| Formula | Symmetry | System | Theory | Remark | Result |
|---|---|---|---|---|---|
| surface step AlH(acac)* → AlH* + acac* on the Mo(110) surface | - | acac: acetylacetonate | harmonic transition-state theory on r2SCAN+rVV10//rev-vdW-DF2 | the same calculation in rev-vdW-DF2 missed its lab check on barriers; DFT didn't follow the whole path | log10 of the forward rate constant in s⁻¹ at 200 °C 3.9; log10 of the forward rate constant in s⁻¹ at 300 °C 5.7; log10 of the forward rate constant in s⁻¹ at 400 °C 6.9; log10 kb (s⁻¹ per site, unit coverages) at 300 °C 7.8 |
| interstitial Mg atom in amorphous hydrogenated silicon carbonitride, a-SiCN:H, containing 39 at.% H | - | charge +2, mean over cells' lowest sites | r2SCAN | the glass is a bond-switching model | Bader partial charge of magnesium 1.73 e; N↑ − N↓ 0 Bohr magnetons |
| amorphous Si3N4 with 4.3 NH2 and 4.3 NH per nm² | - | reaction N-H* + HBpin → N-B(pin)* + H2 (HBpin = pinacolborane), 1.16 nm² cell, gas at 10 Pa | transition-state theory on r2SCAN+rVV10 | not checked against measurements; its edge-sharing tetrahedra may be unusually reactive; one patch of a glass that a learned potential made; the slab has a lower form | log10 of the product desorption prefactor in s⁻¹ (250 °C) 12.3; log10 of the desorption rate constant of the gaseous product in s⁻¹ at 250 °C 12.6 |
| Ru(0001), with a full layer of H in fcc hollows | - | C atom (in C11H24HfN3, which has no bond to the surface; bonded to 3 H and N; 7.1 Å above the adsorbate-free surface's top heavy atom; one of 5 alike) of reacted HfCp(NMe2)3 (turned into C11H24HfN3 (with H from the slab, with no bond to the surface)), coverage 0.99 per nm² | r2SCAN ΔSCF on r2SCAN+rVV10 geometries | not checked against measurements; other products may be lower; the hole is probably overscreened in this small cell; a charge-transfer final state, so the main line may lie higher | C 1s binding energy shift with respect to C bound to 3 H and one N in gaseous CpHf(NMe2)3 after addition of the adsorbate-free surface's work function 1.54 eV; final-state (screening) part of the C 1s shift (relative to C bonded to 3 H and N in gaseous HfCp(NMe2)3, after adding the adsorbate-free surface's work function) -0.99 eV |
| non-crystalline Al2O3 with 7.2 surface OH groups per square nanometer | - | tricarbonyl(cycloheptatriene)molybdenum adsorbed on a full inhibitor layer of butylphosphonic acid (bound by BuPO3H2 + OH* → PC4H10O3* + H2O; 5.4 per nm²), 1.11 nm² cell, gas at 10 Pa | transition-state theory on optB88-vdW//r2SCAN+rVV10 | not checked against measurements; one patch of a glass that a learned potential made; the reference layer relaxed to a lower form; the slab has a lower form; with estimated vibrations | log10(equilibrium coverage) of the molecularly adsorbed species at 250 °C, as a fraction of sites and with reactions neglected -5.7 |
| formation of Ge(OH)2(GeH3)(SiH3) and SiH4 from H2O and Ge(OH)(GeH3)(SiH3)2 in aqueous solution | - | undissociated molecules at 1 mol/L in pure water, no explicit solvent | PBE0-D3(BJ)/SMD//B3LYP-D4 | checked against only a few measurements | Gibbs free energy change for the reaction at 25 °C -11.4 kJ mol⁻¹ |
| complex of one oxygen vacancy and 2 hydrogen atoms near the a-SiO2/a-InGaZnO4 interface | - | 3.3 Å into the amorphous InGaZnO4 from interface 1 | HSE06 | one site in one model; includes a wider rearrangement of the stack; a lower structure may be missing; not checked against measurements | binding energy against dissociation into 2 free H atoms (positive = bound), with charge +2 conserved 4.86 eV |
| MoSi2 grown by thermal ALD on Si-terminated tetragonal MoSi2(112) with sequential doses of Mo((CH3)3CN)2(N(CH3)2)2 and then SiH3Cl | - | doses: 10 Pa for 2 s then 100 Pa for 10 s, with 5 s purges | a mean-field microkinetic model on optB88-vdW//rev-vdW-DF2 (worse than guessing on published processes) | this model missed its lab check; growth from the precursor alone may be false; the model has no sink for the precursor's carbon, so any that stays limits growth; saturation is unsure, as dense layers rebuild the surface; no growth of MoSi2, with solid Si3N4 favoured; that may be false, as this functional puts deposition too far uphill | net Mo growth per cycle at 100 °C 0.00 atoms/nm²; net Si growth per cycle at 100 °C 0.00 atoms/nm²; net Mo growth per cycle at 400 °C 0.00 atoms/nm²; net Si growth per cycle at 400 °C 0.00 atoms/nm² |
| substitutional N on the O site in amorphous Ga-Zn-O (Ga:Zn = 1:5) | - | at an O site originally bonded to Zn at 1.82 Å, Zn at 2.05 Å, Zn at 2.12 Å, Zn at 2.18 Å, Fermi level at the conduction band minimum, against ½N2 and ½O2 | HISS | a learned potential made the glass; not checked against measurements, and a related check on crystals missed; one site in one model | formation energy in charge state +1 6.73 eV; formation energy in charge state -1 3.36 eV |
| the reaction SiF2I* → SiFI* + F* on Si-terminated Mo3Si(110) | - | - | RPBE//rev-vdW-DF2 | - | activation energy (Ea) relative to the adsorbed reactant state 0.84 eV |
| amorphous InGaZnO4 cooled from the melt at 270 K/ps | - | O atom (of a hydroxyl; neighbours Ga at 1.86 Å (which has 4 O), In at 2.20 Å (5 O); H at 0.967 Å; 0.97 Å from the defect) at interstitial H (charge -1; as a hydroxyl; nearest metals Ga at 2.5 Å, In at 2.7 Å, Zn at 3.0 Å, In at 3.4 Å and In at 3.5 Å) | r2SCAN | not checked against measurements; a learned potential made the glass; it may ionize in a larger cell; metals trap two of the electrons, and in HSE06 such forms are almost never as stable as charge +1; without the cell's charged background, about 0.2 eV higher per unit of positive charge; with the core hole its sign may differ | initial-state O 1s core-level binding energy shift relative to the O average in the defect-free film 1.14 eV; change in the atom's initial-state O 1s binding energy on introducing the defect 1.73 eV |
| lone Ru adatom on two epitaxial Nb monolayers strained to the in-plane lattice of the underlying W(110) | - | - | r2SCAN+rVV10 | this method missed its lab check on metal adatoms; the added element's arrangement is assumed | adsorption energy referenced to the isolated gas-phase atom (negative if bound) -5.848 eV |
| Cu | Fm-3m | under a constant hydrostatic pressure of 8 GPa, in shear on (111) along [11-2], other stresses relaxed, stress and strain counted from the hydrostatic state | r2SCAN | - | τ_true(γ = 14%) 2.64 GPa; τ_true(γ = 17.5%) 2.42 GPa |
| amorphous In-Ga-Zn oxide (In:Ga:Zn = 1:1:4) | - | O atom (bonded to 1 In and 3 Zn; 3.63 Å from the defect) at an O vacancy holding one H (charge +1; as H on metal; the missing O was bonded to 1 Ga and 3 Zn; nearest metals Ga at 1.7 Å, Zn at 1.9 Å, Zn at 2.5 Å, Zn at 2.6 Å and Zn at 3.2 Å) | r2SCAN | such values missed their lab check; a learned potential made the glass; includes a lasting rearrangement of the glass | ¹⁷O quadrupolar coupling constant C_Q -2.39 MHz; EFG asymmetry parameter η 0.55 |
| non-crystalline SiO2 with 4.1 surface OH groups per square nanometer | - | reaction C2H3O2* + H* → AcOH at a full inhibitor layer of acetic acid (bound by AcOH + OH* → C2H3O2* + H2O; 3.4 per nm²), 1.45 nm² cell | transition-state theory on ωB97M-V//r2SCAN+rVV10 | r2SCAN+rVV10 missed its lab check on layers' densities and losses; one patch of a glass that a learned potential made; the slab has a lower form | Arrhenius activation energy in the forward direction at 250 °C 1.50 eV; log10 of the forward reaction rate constant in s⁻¹, T = 250 °C -1.3; common logarithm of the rate coefficient for the reverse process (per second) at 250 °C 6.2; Ea for desorption of the gaseous product (Arrhenius, 250 °C) 0.70 eV; log10 of the desorption rate constant of the gaseous product in s⁻¹ at 250 °C 10.3 |
| GaN (gallium nitride) | - | V_N–Sc_Ga pair, net spin 0 μB at charge +1 and 1 μB at charge 0 | HISS | such barriers missed their lab check, and real ones can be far lower | Marcus barrier for electron capture in charge state +1 0.02 eV; classical barrier for hole capture at charge state 0 (configuration-coordinate diagram) 2.29 eV; Marcus barrier for hole capture in charge state 0 2.05 eV |
| a 4-atom Ti cluster on bare β-Mo2N(001) | - | unreacted with the surface | RPBE | the same calculation in r2SCAN+rVV10 missed its lab check; rests on an intact structure that is metastable against reacting with the surface | energy of the heaped or upright form less the flat-lying form 2.13 eV |
| m-ZrO2(-111) hydroxylated with 4.5 bridging OH nm⁻² | - | reaction MoCl5 → MoCl4* + Cl* at a full inhibitor layer of butanethiol (bound by BuSH + OH* → C4H9S* + H2O; 3.0 per nm²), less one molecule per cell,, 1.33 nm² cell, gas at 10 Pa | transition-state theory on r2SCAN+rVV10 | not checked against measurements; from a constrained structure, not a true saddle; the true top may be higher; with estimated vibrations | log10 of the first-order pre-exponential factor for reaction of the adsorbed species in s⁻¹ at 400 °C 13.6; decadic logarithm of the rate coefficient in s⁻¹ for reaction out of the adsorbed state at 400 °C 5.1 |
| amorphous In-Ga-Zn-O (In:Ga:Zn = 1:2:1) | - | O atom (bonded to 3 Ga; 2.98 Å from the defect) at an O vacancy (charge 0; the missing O was bonded to 2 Ga and 1 Zn; nearest metals Ga at 1.5 Å, Ga at 1.6 Å, Zn at 2.1 Å, Zn at 3.4 Å and Ga at 3.5 Å) | r2SCAN | such values missed their lab check; a learned potential made the glass | ¹⁷O quadrupolar coupling constant C_Q 4.38 MHz; EFG asymmetry parameter η 0.32 |
| bare monoclinic HfO2(-111) | - | ligand transfer O* + NbCl5 → O-NbCl4* + Cl*, which hands Cl to a top Hf atom (originally bonded to 6 O), 1.31 nm² cell | r2SCAN+rVV10 | - | interatomic Cl-Hf distance in the activated complex (bond made by the reaction) 2.46 Å; interatomic Nb-O distance in the activated complex (bond made by the reaction) 1.81 Å; interatomic Nb-Cl distance in the activated complex (bond cleaved by the reaction) 3.30 Å; ν_imag of the transition state (lower bound) 84 cm^-1 |
| HI adsorbed on Rh(111) precovered with 6.0 I per nm² | - | 1.01 nm² cell | optB88-vdW//rev-vdW-DF2 | the same calculation in rev-vdW-DF2 missed its lab check on clean surfaces | adsorption energy, with more negative values meaning stronger binding -0.58 eV |
| NiSi(111) slab with one Ir atom substituted at the Si site 4.9 Å below its Ni/Si-terminated surface | - | axes b < a < c | RPBE on rescaled rev-vdW-DF2 geometries | the same calculation in rev-vdW-DF2 missed its lab check on pure metals | formation energy of substitutional Ir on the Si site (referenced to the elemental solids) 1.90 eV |
| reaction 8 Al(CH3CH(CH2)CH3)3(g) + TaCl5(g) → Al3Ta(s) + 5 Al(CH3CH(CH2)CH3)2Cl(g) + 14 CH3C(CH2)CH3(g) + 7 H2(g) | - | - | rev-vdW-DF2 | this method missed its lab check, putting depositions too far uphill | ΔE_rxn (electronic) 6.42 eV; ΔG at 200 °C with each gas at 1 bar -7.73 eV; ΔG at 300 °C with each gas at 1 bar -10.26 eV; ΔG at 400 °C with each gas at 1 bar -12.79 eV |
| clean Si(001)-2×1, with its top layer of Ge | - | reaction S (adatom) + Ge (top layer) → S (top layer) + Ge (adatom) (an adatom's exchange into the top layer), 2.36 nm² cell | r2SCAN+rVV10 | its electronic state is in doubt | zero-point correction to the activation barrier -0.04 eV |